The initial uptake of MoO2Cl2 after the inhibitor butylphosphonic acid (100 Pa; a full layer wherever it stays) on bare Mo(110) surface relative to amorphous SiO$_2$ with 4.1 OH nm⁻² (10 Pa precursor partial pressure) was studied in transition-state theory on r2SCAN+rVV10 (no better than guessing on published processes) (remark: this method missed its lab check on sticking probabilities; first steps on ideal surfaces, not a film's selectivity; one patch of a glass that a learned potential made; the slab has a lower form; this approach missed its lab check on selectivity), where its log10 of the uptake rate on Mo(110) over that on SiO2 (250 °C) equals -23.0.